## CO* → C* + O* step on the Al/Co-terminated CoAl(110) surface at a CO precoverage of 6.6 per nm², supercell area of 0.91 nm²
RPBE//rev-vdW-DF2 results
remark: the layer rearranges into a higher form than its reference, and a lower one may exist
transition-state energy relative to the adsorbed reactant: 2.23 eV
reverse activation barrier from the separately adsorbed products: 1.87 eV
ΔETS relative to the clean surface (gas-phase reference for both): 0.71 eV

## SiH2Cl2* → SiHCl2* + H* on Si-terminated IrSi(011) (b < a < c) with 7.6 Si nm⁻² preadsorbed, supercell area of 1.57 nm²
r2SCAN+rVV10//rev-vdW-DF2 results
remark: the same calculation in rev-vdW-DF2 missed its lab check on clean surfaces' barriers
transition-state energy relative to the adsorbed reactant: 0.16 eV
transition-state energy relative to the gas-phase reactant: -0.30 eV
ΔETS relative to the clean surface (gas-phase reference for both): 0.21 eV

## reaction (Cp)* → cyclo[CCHCHCHCH]* + H* on Al/Cu-terminated θ-CuAl2(101)
optB88-vdW//rev-vdW-DF2 results
remark: the same calculation in rev-vdW-DF2 missed its lab check
transition-state energy relative to the adsorbed reactant: 1.50 eV

## the reaction ScCp3* → ScCp2* + (Cp)* on Al/Sc-terminated Al3Sc(111) precovered with 6.9 H per nm², 2.03 nm² cell
rev-vdW-DF2 results
remark: this method missed its lab check on clean surfaces' barriers; the surface itself rearranges; the search may have missed a lower arrangement of the layer; only an estimate, as no saddle converged
transition-state energy relative to the adsorbed reactant: 0.19 eV

## reaction SiH2I2* → SiH2I* + I* on Si-terminated PtSi(011) (axes b < a < c) precovered with 6.3 I per nm², supercell area of 1.58 nm²
optB88-vdW//rev-vdW-DF2 results
remark: the same calculation in rev-vdW-DF2 missed its lab check on clean surfaces' barriers; the surface itself rearranges; the barrier may be too high, as the path starts above the reactants' lowest state; the layer rearranges into a higher form than its reference, and a lower one may exist
transition-state energy relative to the adsorbed reactant: 1.73 eV
reverse activation barrier from the separately adsorbed products: 0.75 eV

## the reaction Ir(MeCp)(cod)* → Ir(cod)* + (MeCp)* on Ir(111) precovered with 5.6 NH per nm², 1.61 nm² cell, cod: 1,5-cyclooctadiene
rev-vdW-DF2 results
remark: this method missed its lab check on clean surfaces' barriers; the layer has a lower arrangement that the search missed; the search may have missed a lower arrangement of the layer; DFT didn't follow the whole path
transition-state energy relative to the adsorbed reactant: 1.95 eV
transition-state energy relative to the gas-phase reactant: 0.87 eV

## the reaction CH3CH2OH* → CH3CHOH* + H* on Ru(0001) precovered with 1.9 chd per nm², 1.59 nm² cell, chd: 1,3-cyclohexadiene
RPBE//rev-vdW-DF2 results
remark: the reactant is unbound in this method, so this means little
transition-state energy relative to the adsorbed reactant: 0.95 eV

## the reaction Ti(CH3CH(CH3)O)* → Ti(CH3C(CH3)O)* + H* on Si/Ti-terminated Ti5Si3(0001)
optB88-vdW//rev-vdW-DF2 results
remark: the same calculation in rev-vdW-DF2 missed its lab check; the program warned about an electronic state
transition-state energy relative to the adsorbed reactant: 0.40 eV